{"formula": "F-terminated Si(100)-(2×1) (one F per dimer atom)", "case": "etch step (*Ge)(*Si)SiF2 + HF(g) → (*Ge)SiF3 + *SiH (HF breaking the Si-Si back bond; once the site has reacted with 1 F2; Ge in place of one of the site's Si neighbours), supercell cross-section 1.18 nm²", "xc": "transition-state theory on HSE06-D3(BJ)//r²SCAN+rVV10 with a CCSD(T) cluster correction", "remark": "r2SCAN+rVV10 missed its lab check on barriers", "log base 10 of the number of barrier crossings per second per open site from the gas at 25 °C and 1 Torr": -21.1, "log base 10 of the number of barrier crossings per second per open site from the gas at 250 °C and 1 Torr": -10.8, "log base 10 of the number of barrier crossings per second per open site from the gas at 600 °C and 1 Torr": -5.3, "log₁₀ of the surface reaction rate constant k (s⁻¹) from the adsorbed state at 25 °C": -14.9, "log₁₀ of the surface reaction rate constant k (s⁻¹) from the adsorbed state at 250 °C": -3.2}
{"formula": "low-cristobalite SiO2(101) with 4.9 single silanol groups per square nanometre", "case": "reaction Hf-O-H* + InMe3 → Hf-O-InMe2* + CH4 (next cycle's ligand exchange; following O-H* + HfCl4 → O-HfCl3* + HCl and then O-HfCl3* + H2O → O-HfCl2(OH)* + HCl and then O-HfCl2(OH)* + H2O → O-HfCl(OH)2* + HCl and then O-HfCl(OH)2* + H2O → O-Hf(OH)3* + HCl; the grafted Hf is bonded to one O and one OH of the surface), periodic surface cell, 1.63 nm²", "xc": "transition-state theory on rev-vdW-DF2//r²SCAN+rVV10", "remark": "r2SCAN+rVV10 missed its lab check on barriers", "decadic logarithm of the rate per available site in 1/s, from the gas phase over the barrier, at 1 Torr and 100 °C": 1.4, "decadic logarithm of the rate per available site in 1/s, from the gas phase over the barrier, at 1 Torr and 200 °C": 0.9, "decadic logarithm of the rate per available site in 1/s, from the gas phase over the barrier, at 1 Torr and 300 °C": 0.7, "decadic logarithm of the rate per available site in 1/s, from the gas phase over the barrier, at 1 Torr and 400 °C": 0.5, "log10 k (s⁻¹) for barrier crossing from the adsorbed state, 100 °C": 5.8, "log10 k (s⁻¹) for barrier crossing from the adsorbed state, 200 °C": 7.2}